First-principles data

According to PBEsol with the coupling to phonons, CoTe (space group P63/mmc) has a Sommerfeld coefficient γ of 4.73 mJ/(mol K²).